We ran HSE06 on a Zr–La defect pair (Zr_Hf–La_Hf) in baddeleyite-type HfO2 (charge 0, spin 1/2, about C1 symmetry, nucleus: Hf with 7 O at 2.02 to 2.29 Å, 3.89 Å from the atom with the most spin) (remark: the isotropic part lacks core polarization) and found that its principal ¹⁷⁷Hf hyperfine value (smallest in size) is 0.60 MHz, its principal ¹⁷⁷Hf hyperfine value (middle in size) is 0.73 MHz and its principal ¹⁷⁷Hf hyperfine value (largest in size) is 10.3 MHz.